Simulation summary

crystal & case & method & remark & result \\
\hline
amorphous Ga-Zn oxide (Ga:Zn = 5:1) & O atom (bonded to 3 Ga and 1 Zn; 2.54 Å from the defect) at an O vacancy (charge +2; the missing O was bonded to 2 Ga and 2 Zn; nearest metals Ga at 2.2 Å, Ga at 2.4 Å, Zn at 2.5 Å, Zn at 2.8 Å and Ga at 3.4 Å) & DFT-r2SCAN & such values missed their lab check; a learned potential made the glass & electric quadrupole coupling constant C_Q of the O-17 nucleus 1.83 MHz; asymmetry parameter η of the electric field gradient tensor 0.77 \\
amorphous indium-gallium oxide (2:1 In:Ga) & O atom (bonded to 4 In; 3.87 Å from the defect) at an O vacancy (charge +2; the missing O was bonded to 4 In; nearest metals In at 2.3 Å, In at 2.4 Å, In at 2.5 Å, In at 2.8 Å and In at 3.0 Å) & LAK on r2SCAN geometries & such values missed their lab check; a learned potential made the glass & electric quadrupole coupling constant C_Q of the O-17 nucleus -2.68 MHz \\
amorphous Ga-Zn oxide (Ga:Zn = 1:2) & O atom (bonded to 2 Ga and 1 Zn; 2.75 Å from the defect) at an O vacancy holding one H (charge +1; as H on metal; the missing O was bonded to 2 Ga and 1 Zn; nearest metals Zn at 1.9 Å, Ga at 2.0 Å, Ga at 2.4 Å, Zn at 3.2 Å and Ga at 3.3 Å) & DFT-r2SCAN & such values missed their lab check; a learned potential made the glass; the sign means little, as η is near 1 & electric quadrupole coupling constant C_Q of the O-17 nucleus 5.62 MHz; asymmetry parameter η of the electric field gradient tensor 0.99 \\
amorphous gallium-zinc oxide (1:1 Ga:Zn) & O atom (bonded to 1 Ga and 2 Zn; to 1 Ga and 3 Zn without the defect; 3.74 Å from the defect) at interstitial H (charge -1; as a hydroxyl; nearest metals Zn at 2.4 Å, Ga at 2.5 Å, Ga at 2.6 Å, Zn at 2.7 Å and Ga at 3.0 Å) & HSE06 on r2SCAN geometries & such values missed their lab check; a learned potential made the glass; metals trap two of the electrons; includes a lasting rearrangement of the glass & electric quadrupole coupling constant C_Q of the O-17 nucleus 4.71 MHz \\
non-crystalline In–Ga–Zn oxide with [In]:[Ga]:[Zn] = 2:1:3 & O atom (bonded to 2 Ga and 2 Zn; 3.20 Å from the defect) at interstitial H (charge +1; as a hydroxyl; nearest metals Zn at 2.3 Å, Zn at 2.5 Å, Zn at 2.5 Å, Zn at 2.6 Å and Ga at 2.8 Å) & LAK on r2SCAN geometries & such values missed their lab check; a learned potential made the glass; the sign means little, as η is near 1 & electric quadrupole coupling constant C_Q of the O-17 nucleus -2.84 MHz \\
non-crystalline In–Ga–Zn oxide with [In]:[Ga]:[Zn] = 2:1:2 & O atom (bonded to 1 In, 1 Ga and 1 Zn; 3.07 Å from the defect) at interstitial H (charge -1; as a hydroxyl; nearest metals Zn at 2.4 Å, In at 2.5 Å, Zn at 2.6 Å, Zn at 3.0 Å and In at 3.0 Å) & LAK on r2SCAN geometries & such values missed their lab check; a learned potential made the glass; it may ionize in a larger cell; metals trap two of the electrons, and in HSE06 such forms are almost never as stable as charge +1; includes a lasting rearrangement of the glass & electric quadrupole coupling constant C_Q of the O-17 nucleus -3.42 MHz \\
non-crystalline In–Ga–Zn oxide with [In]:[Ga]:[Zn] = 4:1:1 & O atom (bonded to 1 In and 2 Ga; to 2 In and 2 Ga without the defect; 3.29 Å from the defect) at an O vacancy holding one H (charge -1; as H on metal; the missing O was bonded to 3 In and 1 Zn; nearest metals In at 1.9 Å, Zn at 2.2 Å, In at 2.3 Å, In at 2.5 Å and Ga at 3.2 Å) & LAK on r2SCAN geometries & such values missed their lab check; a learned potential made the glass; it may ionize in a larger cell; metals trap two of the electrons, and in HSE06 such forms are almost never as stable as charge +1 & electric quadrupole coupling constant C_Q of the O-17 nucleus 4.72 MHz \\
non-crystalline In–Ga–Zn oxide with [In]:[Ga]:[Zn] = 2:3:1 & O atom (bonded to 1 In and 2 Ga; 2.98 Å from the defect) at an O vacancy (charge +2; the missing O was bonded to 2 In and 2 Ga; nearest metals Ga at 2.2 Å, In at 2.4 Å, In at 2.5 Å, Ga at 3.0 Å and Ga at 3.3 Å) & DFT-r2SCAN & such values missed their lab check; a learned potential made the glass & electric quadrupole coupling constant C_Q of the O-17 nucleus 6.19 MHz; asymmetry parameter η of the electric field gradient tensor 0.35 \\
amorphous indium-gallium oxide (1:5 In:Ga) & O atom (bonded to 3 Ga; 3.78 Å from the defect) at interstitial H (charge -1; as a hydroxyl; nearest metals Ga at 2.4 Å, Ga at 2.5 Å, Ga at 2.5 Å, Ga at 2.7 Å and Ga at 2.8 Å) & LAK on r2SCAN geometries & such values missed their lab check; a learned potential made the glass; metals trap two of the electrons, and in HSE06 such forms are almost never as stable as charge +1 & electric quadrupole coupling constant C_Q of the O-17 nucleus 5.71 MHz \\
amorphous indium-gallium oxide (3:1 In:Ga) & O atom (bonded to 1 In and 2 Ga; 3.34 Å from the defect) at an O vacancy (charge 0; the missing O was bonded to 3 In and 1 Ga; nearest metals In at 1.5 Å, In at 2.4 Å, Ga at 2.5 Å, In at 2.6 Å and In at 2.8 Å) & LAK on r2SCAN geometries & such values missed their lab check; a learned potential made the glass; it may ionize in a larger cell; includes a lasting rearrangement of the glass & electric quadrupole coupling constant C_Q of the O-17 nucleus 5.43 MHz \\
amorphous gallium-zinc oxide (2:1 Ga:Zn) & O atom (bonded to 2 Ga and 1 Zn; 2.54 Å from the defect) at interstitial H (charge -1; as H on metal; nearest metals Ga at 1.5 Å, Zn at 2.4 Å, Ga at 2.5 Å, Ga at 2.9 Å and Ga at 3.3 Å) & LAK on r2SCAN geometries & such values missed their lab check; a learned potential made the glass; usually not the lowest form at this charge & electric quadrupole coupling constant C_Q of the O-17 nucleus 3.25 MHz \\
non-crystalline In–Ga–Zn oxide with [In]:[Ga]:[Zn] = 3:1:1 & O atom (bonded to 1 In and 2 Ga; 3.98 Å from the defect) at interstitial H (charge -1; as H on metal; nearest metals In at 1.7 Å, Ga at 2.4 Å, Ga at 2.9 Å, In at 2.9 Å and In at 3.2 Å) & HSE06 on r2SCAN geometries & such values missed their lab check; a learned potential made the glass; usually not the lowest form at this charge & electric quadrupole coupling constant C_Q of the O-17 nucleus 5.44 MHz \\